First-principles data

Q: What does r2SCAN give for LaAuZnAl2 (I-4m2)?
A: The Drude plasma energy ħΩ_p is 5.39 eV, the square root of the mean-square Fermi velocity is 8.01 ×10⁵ m/s, the resistivity–mean free path product (ρλ) is 14.0 ×10⁻¹⁶ Ω m², the ω_p,min is 5.24 eV, the ħω_p (max) is 5.68 eV and the resistivity scaling figure of merit ρλ for the best axis is 12.2 ×10⁻¹⁶ Ω m².

Task: estimate the r2SCAN result for Mg15Cu (P-6m2).
Answer: Drude plasma energy ħΩ_p 5.89 eV, square root of the mean-square Fermi velocity 8.99 ×10⁵ m/s, resistivity–mean free path product (ρλ) 13.8 ×10⁻¹⁶ Ω m², ω_p,min 5.83 eV, ħω_p (max) 6.00 eV and resistivity scaling figure of merit ρλ for the best axis 13.2 ×10⁻¹⁶ Ω m²

Q: What does r2SCAN give for LaAu3In (Cmcm)?
A: The Drude plasma energy ħΩ_p is 4.68 eV, the square root of the mean-square Fermi velocity is 6.38 ×10⁵ m/s, the resistivity–mean free path product (ρλ) is 15.3 ×10⁻¹⁶ Ω m², the ω_p,min is 4.36 eV, the ħω_p (max) is 5.21 eV and the resistivity scaling figure of merit ρλ for the best axis is 12.2 ×10⁻¹⁶ Ω m².

Q: What does r2SCAN give for Ru2TaGe (I4/mmm)?
A: The Drude plasma energy ħΩ_p is 4.33 eV, the square root of the mean-square Fermi velocity is 5.63 ×10⁵ m/s, the resistivity–mean free path product (ρλ) is 15.0 ×10⁻¹⁶ Ω m², the ω_p,min is 2.11 eV, the ħω_p (max) is 6.88 eV and the resistivity scaling figure of merit ρλ for the best axis is 5.91 ×10⁻¹⁶ Ω m².

Q: What does r2SCAN give for Ni2AlSi (P21)?
A: The Drude plasma energy ħΩ_p is 4.20 eV, the square root of the mean-square Fermi velocity is 4.64 ×10⁵ m/s, the resistivity–mean free path product (ρλ) is 14.5 ×10⁻¹⁶ Ω m², the ω_p,min is 4.00 eV, the ħω_p (max) is 4.34 eV and the resistivity scaling figure of merit ρλ for the best axis is 13.5 ×10⁻¹⁶ Ω m².

Q: What does r2SCAN give for Ce2AmO6 (P-3m1)?
A: The Drude plasma energy ħΩ_p is 1.34 eV, the square root of the mean-square Fermi velocity is 1.94 ×10⁵ m/s, the resistivity–mean free path product (ρλ) is 53.8 ×10⁻¹⁶ Ω m², the ω_p,min is 0.05 eV, the ħω_p (max) is 1.64 eV and the resistivity scaling figure of merit ρλ for the best axis is 35.9 ×10⁻¹⁶ Ω m².

Task: estimate the r2SCAN result for BaBePuN3 (P21/m).
Answer: Drude plasma energy ħΩ_p 1.27 eV, square root of the mean-square Fermi velocity 2.63 ×10⁵ m/s, resistivity–mean free path product (ρλ) 88.5 ×10⁻¹⁶ Ω m², ω_p,min 0.17 eV, ħω_p (max) 1.87 eV and resistivity scaling figure of merit ρλ for the best axis 45.2 ×10⁻¹⁶ Ω m²

Q: What does r2SCAN give for Mg4ZnIn4 (I4/mmm)?
A: The Drude plasma energy ħΩ_p is 7.55 eV, the square root of the mean-square Fermi velocity is 11.2 ×10⁵ m/s, the resistivity–mean free path product (ρλ) is 10.3 ×10⁻¹⁶ Ω m², the ω_p,min is 7.33 eV, the ħω_p (max) is 7.98 eV and the resistivity scaling figure of merit ρλ for the best axis is 9.10 ×10⁻¹⁶ Ω m².